Mn2GeS4 [Fd-3m], neutral sulfur vacancy defect, 28-atom simulation cell by LDA (remark: doubtful: the result may owe much to the strain of another method's geometry) -> net μ_spin per cell 36.53 Bohr magnetons, maximum site-projected spin moment 4.446 Bohr magnetons